Q: What does r²SCAN give for CHf2 in Fd-3m, cubic?
A: The modulus of rigidity (G) is 80 GPa and the tensile modulus is 204 GPa.

Q: What does r²SCAN give for AsPd6Si in Pmc21, orthorhombic?
A: The modulus of rigidity (G) is 29 GPa and the tensile modulus is 83 GPa.